Simulation summary

RPBE predicts that Si in Fd-3m (in uniaxial strain normal to (100), lateral lattice held) has a true stress at 18% tensile strain of 21.1 GPa, a true stress at 21% tensile strain of 23.1 GPa, a true stress at 24% tensile strain of 24.4 GPa, a true stress at 27% tensile strain of 25.3 GPa, a true stress at 30% tensile strain of 25.6 GPa and a true stress at 33% tensile strain of 25.5 GPa.
DFT (PBEsol) predicts that cubic TiN in Fm-3m, cubic (constant hydrostatic P = 4 GPa, tension ∥ [100], other σij relaxed, σ and ε referenced to the state under P alone) has a true stress at 1% tensile strain of 6.23 GPa, a true stress at 2.5% tensile strain of 14.1 GPa, a true stress at 5% tensile strain of 24.3 GPa and a true stress at 7.5% tensile strain of 31.7 GPa.
DFT (PBEsol) predicts that GaN in P63mc (wurtzite structure, under a constant hydrostatic tension of 2 GPa, in tension along [2-1-10], other stresses relaxed, stress and strain counted from the hydrostatic state) has a true stress at 1% tensile strain of 2.78 GPa, a true stress at 2.5% tensile strain of 6.76 GPa, a true stress at 5% tensile strain of 12.8 GPa, a true stress at 7.5% tensile strain of 18.2 GPa, a true stress at 10% tensile strain of 22.8 GPa and a true stress at 12.5% tensile strain of 26.8 GPa.
DFT (PBEsol) gives rhombohedral LiTaO₃ in R3c, rhombohedral (LiNbO₃-type, uniaxial tension along [10-11], other stress components relaxed) a true stress at 8.5% tensile strain of 12.4 GPa and a true stress at 10% tensile strain of 12.2 GPa.
r2SCAN meta-GGA gives rhombohedral LiNbO₃ in R3c, rhombohedral (LiNbO₃-type phase, uniaxially strained normal to (0001), no Poisson relaxation) a true stress at 1.2% tensile strain of 2.79 GPa, a true stress at 3% tensile strain of 6.73 GPa, a true stress at 6% tensile strain of 12.5 GPa and a true stress at 9% tensile strain of 17.3 GPa.
r2SCAN meta-GGA predicts that Ir in Fm-3m (in tension along [100], other stresses relaxed) (remark: past the first instability in r2SCAN) has a true stress at 27.5% tensile strain of 51.0 GPa and a true stress at 30% tensile strain of 50.1 GPa.
RPBE gives hexagonal AlN in P6₃mc, hexagonal (WZ, uniaxial strain ⊥ (0001), laterally clamped) a true stress at 1.2% tensile strain of 4.12 GPa, a true stress at 3% tensile strain of 10.2 GPa, a true stress at 6% tensile strain of 19.6 GPa, a true stress at 9% tensile strain of 27.4 GPa, a true stress at 12% tensile strain of 32.9 GPa and a true stress at 15% tensile strain of 34.3 GPa.
r2SCAN meta-GGA predicts that cubic Cu in Fm-3m, cubic (under uniaxial tension along [111], all other stress components relaxed) has a true stress at 1% tensile strain of 2.27 GPa, a true stress at 2.5% tensile strain of 5.47 GPa, a true stress at 5% tensile strain of 10.3 GPa, a true stress at 7.5% tensile strain of 14.4 GPa and a true stress at 10% tensile strain of 17.6 GPa.
RPBE gives cubic Ge in Fd-3m, cubic (relaxed [100] tensile loading at a fixed hydrostatic pressure of −2 GPa, stress and strain measured from equilibrium at that pressure) a true stress at 1% tensile strain of 0.77 GPa, a true stress at 2.5% tensile strain of 1.89 GPa, a true stress at 5% tensile strain of 3.71 GPa, a true stress at 7.5% tensile strain of 5.43 GPa, a true stress at 10% tensile strain of 6.92 GPa and a true stress at 12.5% tensile strain of 8.16 GPa.
RPBE gives trigonal SiO₂ in P3₁21, trigonal (low-quartz structure, uniaxial strain ⊥ (10-10), laterally clamped) a true stress at 21% tensile strain of 34.6 GPa, a true stress at 24% tensile strain of 38.2 GPa, a true stress at 27% tensile strain of 41.4 GPa, a true stress at 30% tensile strain of 43.3 GPa and a true stress at 30.8% tensile strain of 43.4 GPa.
RPBE predicts that TaN in P-6m2 (WC-type structure, in tension along [10-10], other stresses relaxed) has a true stress at 1% tensile strain of 5.21 GPa, a true stress at 2.5% tensile strain of 12.9 GPa, a true stress at 5% tensile strain of 24.8 GPa, a true stress at 7.5% tensile strain of 35.0 GPa, a true stress at 10% tensile strain of 43.6 GPa and a true stress at 12.5% tensile strain of 50.4 GPa.
RPBE predicts that rhombohedral GeTe in R3m, rhombohedral (polar rhombohedral structure, in tension along [10-10], other stresses relaxed) has a true stress at 1% tensile strain of 0.54 GPa, a true stress at 1.75% tensile strain of 0.85 GPa, a true stress at 2.1% tensile strain of 0.96 GPa and a true stress at 2.5% tensile strain of 1.00 GPa.